Simulation summary

Calculations on ZnCdF4 in Cmmm (at 3 gigapascals) with PBEsol yield a longest F–neighbour distance in the first coordination sphere of 2.204 Å and a change in cell volume of -2.816 %.

With PBE+D3(BJ), we obtain for Ag5F3I2 in Immm (at 1.5 gigapascals) a longest F–neighbour distance in the first coordination sphere of 2.678 Å and a change in cell volume of -2.664 %.

With PBEsol, we obtain for Zr2CoNaF11 in C2/m (-2% strain applied along the [010] axis) a longest F–neighbour distance in the first coordination sphere of 2.506 Å and an average lateral strain of 0.332 %.

Calculations on Na3HF2 in C2/m (+1.6% strain applied along the [100] axis) with PBE yield a longest F–neighbour distance in the first coordination sphere of 2.392 Å and an average lateral strain of -0.338 %.